Computed values

Within r2SCAN on a learned potential's geometries, one chlorine atom introduced into the amorphous W₂C structure (mean of the per-cell values) (remark: a learned potential made the glass) is found to have a mean hop length along the easiest endless path of 1.2 Å.